DFT results

NbRu4MoC6 in P-6m2 by PBEsol → calculated band gap Eg 0.00 eV
monoclinic WRu₃O₈ in P2/m, +4.5% biaxial strain parallel to (001), zero out-of-plane strain by PBEsol → calculated band gap Eg 0.00 eV
antifluorite Rb₂Se by PBEsol → compression modulus 16 GPa
monoclinic ordered Sn₀.₂₅Ge₀.₇₅O in Pm by r2SCAN → hole effective mass (harmonic mean over directions) 0.569 m_0
monoclinic In₃Sb₃Se₄Te₅ in Cm by PBE+D3(BJ) → density ρ 6.439 g/cm3, mean distance to the closest neighbouring atom 2.853 angstrom, lattice parameter a 19.47 angstrom, b 4.138 angstrom, c-axis lattice parameter 13.53 angstrom, β (conventional cell) 128.1 °
monoclinic Cr₃CoAs₄ in P2/m by PBEsol → density ρ 7.217 g/cm3, mean distance to the closest neighbouring atom 2.429 angstrom, lattice parameter a 5.380 angstrom, b 3.564 angstrom, c-axis lattice parameter 6.176 angstrom, β (conventional cell) 90.08 °
ZrWO5 in Pmn21 by PBEsol → hole effective mass (harmonic mean over directions) 2.712 m_0
Ba2PbSn3O9 in P4/mmm by HSE06@PBE → calculated minimum vertical band gap 3.310 eV
TiBi in P63/mmc by r2SCAN (remark: without LO-TO splitting) → top zone-centre optical mode 221 cm^-1
monoclinic Ru₂PtCoSi₄ in Pm by MACE-MPA-0 (machine-learned potential) (remark: without LO-TO splitting) → top zone-centre optical mode 411 cm^-1
tetragonal Sc₂ZnAl in P4/mmm by SCAN → mean density of states in a window of roughly ±0.2 eV centred on EF 0.568 states/eV per atom, average vF 3.711 10⁵ m/s
zinc blende AlAs in F-43m, (110) in-plane biaxial strain of -1.6% by GLLB-SC (remark: doubtful: the result may have an error that comes from the set-up or the analysis) → CBM effective mass 0.33 m_0; vs lab value: unstrained AlAs (F-43m): electron mass 0.71 m_e (low temperature)
tetragonal Ba₂FeMoO₆ in I4/mmm by PBEsol → magnetic moment 0.40 μB/atom; vs lab value: Ba2FeMoO6 (cubic double perovskite): saturation moment per atom 0.36 μB (polycrystal, slight Fe/Mo disorder, annealed 1300 C, magnetization)
RbKHgO2 in I4mm, +2.4% uniaxial strain along [001], other dimensions held by PBE0@PBE → calculated band gap Eg 4.19 eV
Cu2NF in P-4m2, -1.6% biaxial strain in the (001) plane by PET-MAD-S 1.6 (machine-learned potential) → mean atomic volume 11.2 Å^3/atom
monoclinic ordered Sn₀.₂₅Si₀.₇₅O₂ in P2/m by PBEsol → CBM effective mass 0.41 m_0